Crystal; Case; Theory; Remark; Result
amorphous In-Ga-O with In:Ga = 1:5; "O atom (bonded to 2 In and 2 Ga; 3.20 Å from the defect) at interstitial H (charge -1; as H on metal; nearest metals Ga at 1.7 Å, In at 2.0 Å, Ga at 3.1 Å, Ga at 3.2 Å and Ga at 3.2 Å)"; HSE06 on r²SCAN geometries; "such values missed their lab check; a learned potential made the glass; usually not the lowest form at this charge; includes a lasting rearrangement of the glass"; NQCC C_Q for ¹⁷O -4.29 MHz
amorphous phase of InGaZnO4 (3 K/ps quench); "O atom (of a hydroxyl; neighbours Zn at 2.07 Å (which has 4 O), In at 2.22 Å (6 O), In at 2.29 Å (6 O); H at 0.975 Å; 0.97 Å from the defect) at interstitial H (charge -1; as a hydroxyl; nearest metals Zn at 2.3 Å, Zn at 2.5 Å, In at 2.6 Å, In at 2.6 Å and Ga at 3.0 Å)"; HSE06 on r²SCAN geometries; "such values missed their lab check; a learned potential made the glass; it may ionize in a larger cell; metals trap two of the electrons, and in HSE06 such forms are almost never as stable as charge +1"; "NQCC C_Q for ¹⁷O -5.48 MHz; asymmetry η_Q of the quadrupole coupling tensor 0.36"
amorphous In-Ga-Zn oxide (In:Ga:Zn = 2:1:1); O atom (bonded to 3 In and 1 Zn at 2.04 to 2.11 Å), defect-free, quenched sample 7; LAK on r²SCAN geometries; "such values missed their lab check; a learned potential made the glass"; NQCC C_Q for ¹⁷O -2.92 MHz
amorphous In-Zn-O with In:Zn = 1:3; "O atom (of a hydroxyl; neighbours Zn at 1.98 Å (which has 4 O), In at 2.28 Å (5 O); H at 0.987 Å; 0.99 Å from the defect) at interstitial H (charge +1; as a hydroxyl; nearest metals Zn at 2.3 Å, In at 2.7 Å, Zn at 2.7 Å, Zn at 2.8 Å and In at 2.8 Å)"; HSE06 on r²SCAN geometries; "such values missed their lab check; a learned potential made the glass"; "NQCC C_Q for ¹⁷O -4.94 MHz; asymmetry η_Q of the quadrupole coupling tensor 0.30"
amorphous oxide with a metal composition of In:Ga:Zn = 1:3:6; "O atom (bonded to 1 In, 1 Ga and 2 Zn; 2.63 Å from the defect) at an O vacancy (charge +2; the missing O was bonded to 1 In, 2 Ga and 1 Zn; nearest metals Zn at 2.3 Å, In at 2.6 Å, Ga at 2.8 Å, Ga at 2.9 Å and Ga at 3.1 Å)"; r2SCAN; "such values missed their lab check; a learned potential made the glass"; "NQCC C_Q for ¹⁷O -3.55 MHz; asymmetry η_Q of the quadrupole coupling tensor 0.27"
amorphous oxide with a metal composition of In:Ga:Zn = 2:1:3; "O atom (bonded to 2 In and 2 Zn; to 2 In and 1 Zn without the defect; 3.13 Å from the defect) at an O vacancy holding one H (charge +1; as H on metal; the missing O was bonded to 2 In and 2 Zn; nearest metals In at 1.9 Å, Zn at 1.9 Å, In at 2.4 Å, Zn at 2.4 Å and Zn at 3.7 Å)"; HSE06 on r²SCAN geometries; "such values missed their lab check; a learned potential made the glass; the sign means little, as η is near 1"; NQCC C_Q for ¹⁷O 3.44 MHz
amorphous In-Ga-Zn oxide (In:Ga:Zn = 1:1:4); "O atom (bonded to 3 In and 1 Zn; 2.29 Å from the defect) at interstitial H (charge +1; as a hydroxyl; nearest metals Zn at 2.3 Å, Zn at 2.5 Å, Zn at 2.5 Å, In at 2.6 Å and Ga at 2.7 Å)"; LAK on r²SCAN geometries; "such values missed their lab check; a learned potential made the glass"; NQCC C_Q for ¹⁷O -2.27 MHz
amorphous Ga-Zn oxide (Ga:Zn = 2:1); "O atom (bonded to 2 Ga and 1 Zn; 2.90 Å from the defect) at an O vacancy (charge 0; the missing O was bonded to 3 Ga; nearest metals Ga at 1.4 Å, Ga at 1.6 Å, Ga at 2.3 Å, Zn at 3.2 Å and Ga at 3.3 Å)"; HSE06 on r²SCAN geometries; "such values missed their lab check; a learned potential made the glass"; NQCC C_Q for ¹⁷O 5.98 MHz
amorphous In-Ga-O with In:Ga = 2:1; "O atom (neighbours Ga at 1.91 Å (which has 4 O), Ga at 1.98 Å (5 O), In at 2.27 Å (6 O), In at 2.40 Å (3 O); 2.51 Å from the defect) at an O vacancy holding one H (charge -1; as H on metal; the missing O was bonded to 2 In and 1 Ga; nearest metals In at 1.4 Å, In at 1.9 Å, Ga at 2.2 Å, In at 3.4 Å and In at 3.4 Å)"; HSE06 on r²SCAN geometries; "such values missed their lab check; a learned potential made the glass; metals trap two of the electrons, and in HSE06 such forms are almost never as stable as charge +1"; "NQCC C_Q for ¹⁷O -4.57 MHz; asymmetry η_Q of the quadrupole coupling tensor 0.58"
amorphous In-Zn-O with In:Zn = 1:1; "O atom (bonded to 3 In and 1 Zn; 3.30 Å from the defect) at an O vacancy (charge 0; the missing O was bonded to 2 In and 2 Zn; nearest metals Zn at 1.6 Å, In at 2.0 Å, Zn at 2.1 Å, In at 2.3 Å and Zn at 3.4 Å)"; LAK on r²SCAN geometries; "such values missed their lab check; a learned potential made the glass; it may ionize in a larger cell"; NQCC C_Q for ¹⁷O -1.71 MHz
amorphous In-Ga oxide (In:Ga = 1:2); "O atom (bonded to 3 Ga; 2.86 Å from the defect) at interstitial H (charge +1; as a hydroxyl; nearest metals Ga at 2.5 Å, Ga at 2.5 Å, Ga at 2.7 Å, Ga at 3.3 Å and Ga at 3.5 Å)"; LAK on r²SCAN geometries; "such values missed their lab check; a learned potential made the glass"; NQCC C_Q for ¹⁷O 4.93 MHz
amorphous oxide with a metal composition of In:Ga:Zn = 5:1:3; "O atom (bonded to 4 In; 3.62 Å from the defect) at an O vacancy holding one H (charge -1; as H on metal; the missing O was bonded to 3 In and 1 Zn; nearest metals In at 1.7 Å, Zn at 2.1 Å, In at 2.5 Å, In at 2.6 Å and In at 3.4 Å)"; r2SCAN; "such values missed their lab check; a learned potential made the glass; it may ionize in a larger cell; metals trap two of the electrons, and in HSE06 such forms are almost never as stable as charge +1"; "NQCC C_Q for ¹⁷O 1.17 MHz; asymmetry η_Q of the quadrupole coupling tensor 0.44"
amorphous oxide with a metal composition of In:Ga:Zn = 1:4:1; "O atom (neighbours Ga at 1.85 Å (which has 3 O), Zn at 1.95 Å (4 O), In at 2.06 Å (6 O); 3.23 Å from the defect) at an O vacancy (charge 0; the missing O was bonded to 3 Ga; nearest metals Ga at 1.4 Å, Ga at 1.6 Å, Ga at 2.1 Å, Ga at 2.8 Å and Ga at 3.4 Å)"; HSE06 on r²SCAN geometries; "such values missed their lab check; a learned potential made the glass"; "NQCC C_Q for ¹⁷O 5.39 MHz; asymmetry η_Q of the quadrupole coupling tensor 0.63"
amorphous oxide with a metal composition of In:Ga:Zn = 4:1:1; O atom (bonded to 3 In and 1 Zn at 2.03 to 2.31 Å), pristine structure from quench run 2; r²SCAN with semicore states; "such values missed their lab check; a learned potential made the glass"; NQCC C_Q for ¹⁷O 2.74 MHz
amorphous In2O3; O atom (bonded to 5 In at 2.10 to 2.64 Å), pristine structure from quench run 2; HSE06 on r²SCAN geometries; "such values missed their lab check; a learned potential made the glass"; NQCC C_Q for ¹⁷O 1.85 MHz
amorphous oxide with a metal composition of In:Ga:Zn = 1:3:2; "O atom (of a hydroxyl; neighbours Ga at 1.97 Å (which has 4 O), Zn at 2.00 Å (4 O), Zn at 2.08 Å (4 O); H at 1.013 Å; 1.01 Å from the defect) at interstitial H (charge +1; as a hydroxyl; nearest metals Ga at 2.5 Å, Zn at 2.6 Å, Zn at 2.6 Å, Zn at 2.7 Å and Zn at 2.7 Å)"; HSE06 on r²SCAN geometries; "such values missed their lab check; a learned potential made the glass; the sign means little, as η is near 1"; "NQCC C_Q for ¹⁷O -3.56 MHz; asymmetry η_Q of the quadrupole coupling tensor 0.93"